Simulation summary

When PtPd6Ag (space group Fm-3m) is calculated with OFR2, the DOS within ~0.4 eV of EF is 1.343 states/eV per atom.
We ran BEEF-vdW on a (100)-oriented MgZn4Se5 surface (space group I-4) (18.0 Å film) and found that its calculated bandgap is 1.11 eV.
When a niobium-on-vanadium substitution (Nb_V) in V2WFe (space group Fm-3m) (1 in 16) is calculated with rev-vdW-DF2 (remark: doubtful: it includes the strain energy of another functional's geometry), the substitution energy E_sub is 0.55 eV.
When BaIn6Ga2 (space group P4/mmm) is calculated with DFT (PBEsol), the volume is 25.5 Å3/atom.
When a sheet of YHSe2 (space group P21/m) (2 layers) is calculated with HLE17, the CBM depth below vacuum is 5.17 eV.
When Y8Pt3PSe4 (space group R-3m) is calculated with r2SCAN+SOC, the DOS within ~0.4 eV of EF is 0.573 states/eV per atom.
We ran DFT (r2SCAN) on a tantalum-on-platinum substitution (TaPt) in L12 CoPt3 (1 in 24) and found that its DOS within ~0.4 eV of EF is 0.738 states/eV per atom, its spin polarisation of the electronic states near the Fermi level is -25.89 % and its maximum spin magnetic moment on a single atom is 2.269 μB.
We ran DFT (r2SCAN) on Mn3Sb2 (space group R-3m) and found that its DOS within ~0.2 eV of EF is 0.627 states/eV per atom, its spin polarisation of the electronic states near the Fermi level is -41.18 % and its maximum spin magnetic moment on a single atom is 3.846 μB.